Relaxed structures from a DFT study of a free-standing (-101) film of 4 cation layers cut from monoclinic (P21/c) ZrO2; bare

They can include metastable forms, forms that only their symmetry keeps from distorting, and reference structures, such as a clean host or a free molecule. Many lattices were held, and may come from another functional. Learned potentials proposed many of the starting structures, and made any amorphous part.

A film (16 O and 8 Zr atoms), relaxed in r2SCAN+rVV10:
24
Lattice="5.2336 0 0 0 6.7597 0 0 0 21.2" pbc="T T F"
O 1.966 4.474 7.025
O 4.05 1.113 7.617
O 1.548 0.996 7.666
Zr 2.719 2.813 7.945
Zr 2.762 6.069 7.896
O 4.178 4.387 8.041
Zr 0.138 1.085 9.169
O 1.126 2.94 9.197
O 1.302 5.943 9.477
O 3.904 6.275 9.711
O 3.799 2.591 9.893
Zr 5.023 4.373 9.857
O 1.182 1.161 11.305
Zr 2.406 6.139 11.342
O 1.287 4.236 11.489
O 3.92 4.568 11.724
O 3.742 0.812 12.001
Zr 2.754 2.666 12.03
O 1.56 6.125 13.157
Zr 0.101 0.938 13.255
Zr 0.146 4.44 13.304
O 4.164 2.755 13.534
O 1.433 2.638 13.582
O 4.583 6.037 14.175
